Calculated properties

1. γ-indium(II) selenide (R3m), iron interstitial (Fe_{i}): r2SCAN+rVV10 with HSE06 band edges (remark: a lower state may be missing) highest stable charge 2 e, lowest stable charge 0.00 e
2. zinc-blende ZnS (F-43m), Cr on Zn's site: r2SCAN with HSE06 band edges (remark: a charge may not be stable; this method missed its lab check) highest stable charge 2 e
3. ordered Ga0.875Al0.125As (F-43m), strontium substitutional on gallium (Sr_{Ga}), an ordered alloy, on the 24g site with 4 As neighbours at a mean 2.46 Å: r2SCAN with HSE06 band edges (remark: this method missed its lab check) highest stable charge 0.00 e, lowest stable charge -1 e
4. ordered Hf0.5Zr0.5O2 (P21), zinc substitutional on hafnium (Zn_{Hf}), an ordered alloy: r2SCAN with HSE06 band edges (remark: a further charge may be stable) highest stable charge 2 e